Simulation summary

| formula | space group | case | theory | electronic DOS in a window of about ±0.4 eV centered on the Fermi energy [states/eV per atom] |
|---|---|---|---|---|
| Sn7Ge2Si7 | P2 | Sn-site Ga (site 4 of 5), 1-in-14 replacement | DFT-LDA | 0.162 |
| A15 triniobium aluminide | Pm-3n | Al-site Cd, 25% Cd substitution | r2SCAN meta-GGA | 1.153 |